the reaction Ir(cod)(Cp)* → Ir(cod)* + (Cp)* on Ir(111) precovered with 1.2 (Cp) per nm², 1.61 nm² cell, cod: 1,5-cyclooctadiene / rev-vdW-DF2 (remark: DFT didn't follow the whole path) / Ir-C distance in the transition state (breaking bond): 2.11 Å / magnitude of the transition state's imaginary frequency (rigid slab): 60 cm-1 / net Bader charge on the adsorbate in the transition state: 0.00 e / zero-point correction to the forward barrier: -0.06 eV